Formula & Symmetry & Case & Functional & Result \\
\hline
Tl2MnSnSe4 & I-42m & - & r2SCAN & heat of formation -0.6 eV atom⁻¹ \\
CuAl2-type Ta2Ni & I4/mcm & - & r2SCAN & density 15.06 g/cm^3; energy relative to competing phases -58 meV/atom; cohesive energy per atom 7.11 eV atom⁻¹; electronic density of states at the Fermi level N(E$_{F}$) 0.85 per eV per atom \\
tetragonal AgZn$_{2}$InSe$_{4}$ & I$\bar{4}$2m & - & r2SCAN & lattice thermal conductivity along the a axis at room temperature from the Boltzmann transport equation with r2SCAN 2.68 W m⁻¹ K⁻¹; κ$_{lat}$,b (300 K, BTE, r2SCAN) 2.68 W m⁻¹ K⁻¹; phonon thermal conductivity along the c axis at room temperature from r2SCAN Boltzmann transport calculations 2.38 W m⁻¹ K⁻¹; mean free path above which phonons carry half of the heat at room temperature (Boltzmann transport, r²SCAN) 59.8 nm; lattice contribution to the thermal conductivity at room temperature (directional average, single isotope per element, r2SCAN + BTE) 2.61 W m⁻¹ K⁻¹; four-phonon scattering rate of heat-carrying phonons normalized to their total rate at room temperature (Boltzmann equation, r2SCAN functional) 23.5 % \\
C1b MnPtSb & - & - & r²SCAN, from the optical spectrum & Drude plasma energy ħω_p 5.29 eV \\
monoclinic Sc$_{4}$SiTe$_{3}$ & P2/c & gap: HSE06, wavelength: 365, period: 40, width: 12, height: 150 & Meep, on r²SCAN & wire grid polarizer contrast ratio at 365 nm 18.3 dB; 365 nm transmittance as a wire-grid polarizer 83 % \\
MgHg2O3 & Cmc21 & (110) surface & r2SCAN & surface energy γ 0.7 J m-2 \\
tetragonal NdIr$_{2}$P$_{2}$ & P4/nmm & - & r2SCAN & density 11.82 g/cm^3; energy relative to competing phases 24 meV/atom; electronic density of states at the Fermi level N(E$_{F}$) 0.31 per eV per atom \\
monoclinic CsAg$_{3}$Se$_{2}$ & C2/m & - & HSE06 & theoretical VBM–CBM gap 1.0 eV \\